Calculated properties

Calculations on orthorhombic Mo₂NbPt in #40 with r²SCAN yield a mean density of states in a window of roughly ±0.2 eV centred on EF of 1.090 states/eV per atom.
Calculations on Cl substituting for S (site 3 of 5) in Hf3S5Te in P3m1 (1 in 20) with HSE06+D3(BJ) yield a ΔE_sub of 0.43 eV.
Calculations on a (101̄1) slab of rhombohedral Nb₇Rh₆ in #166 (13.3 Å film) with r2SCAN+SOC yield a mean density of states in a window of roughly ±0.2 eV centred on EF of 1.034 states/eV per atom.
With GGA-PBEsol, we obtain for a neutral Y vacancy in YMn2Ge2 in I4/mmm (25-atom cell, from the pure elements) a formation enthalpy of 4.42 eV.
With r2SCAN+D3(BJ), we obtain for Te-site P (PTe) (6-fold site) in δ-Sb₂Te (1 in 12) a mean density of states in a window of roughly ±0.4 eV centred on EF of 0.158 states/eV per atom.
With GGA-PBEsol, we obtain for CsRbNaAs in P63mc a Voigt–Reuss–Hill shear modulus of 7.59 GPa, a Hill-averaged Young's modulus of 18.96 GPa, a maximum zone-centre phonon frequency ω_max of the modelled cell of 147.4 1/cm, a mixing energy relative to Rb₂NaAs and Cs₂NaAs in the P63/mmc structure of 6.128 meV/atom, a Poisson's ratio (Hill) of 0.249 and a longitudinal sound speed in the polycrystalline material of 2.530 km/s.
Calculations on a (001) slab of monoclinic BiInSn₃ in #11 (8.7 Å film) with GGA-PBEsol yield a nearest-neighbor distance averaged over all atoms of 3.031 Å, a slab thickness between the outermost nuclei of 7.062 Å and a shortest nearest-neighbor distance of 2.979 Å.
Calculations on Te-site P (PTe) (6-fold site) in a sheet of ordered As₂S₁.₅Te₁.₅ (1 in 6) with GGA-PBEsol yield a ΔE_sub of 0.59 eV.